DFT results

formula, symmetry, system, method, remark, result
Ba2Cu3S5, "Cmmm, no. 65", under biaxial strain of +1% in the (001) plane, GGA-PBEsol, -, lattice parameter a 4.628 Å; lattice constant b 23.63 Å; length of lattice vector c 4.267 Å; density ρ 4.451 g/cm^3; average nearest-neighbor distance ⟨dNN⟩ 2.421 Å; shortest S–neighbor distance in the first coordination shell 2.212 Å
Ni2AuCd, P4/mmm, -, LDA, -, mean density of states in a window of roughly ±0.2 eV centred on EF 0.723 states/eV per atom; mean Fermi speed 3.526 10⁵ m/s
Ga3NPSb, "P3m1, no. 156", [0001]–[11-20] shear strain: +2.25%, r²SCAN, -, theoretical band gap Eg 0.00 eV
LaCuOS, "P4/nmm, no. 129", -, r²SCAN, -, frequency of the lowest Γ-point optical mode (negative values denote imaginary frequencies) 62.60 1/cm
Cs2BaSrCl6, "P4/m, no. 83", -, PET-OMat-S+D3(BJ) (machine-learned potential), doubtful: the cell and its end members may not have kept one structure, "E_mix (ref. CsSrCl3 and CsBaCl3, both P4/mbm) 4.716 meV/atom"
Sn2PbSi5, "Cm, no. 8", -, r²SCAN, doubtful: the gap is so narrow that the bands may be crossed or inverted, theoretical band gap Eg 0.09 eV
Mg2NbN3, "C2/c, no. 15", -, PET-OMAD-S (machine-learned potential), -, V/N 12.2 Å³ per atom
Cs3RbAs4H4, "P1, no. 1", at 1 GPa, GGA-PBEsol, -, theoretical band gap Eg 0.37 eV